At the r2SCAN+D3(BJ) level, the tetragonal Ti4Nb4Rh (110) surface (I4/mmm, #139) (13.6-Å-thick slab) shows a WF of 4.79 eV.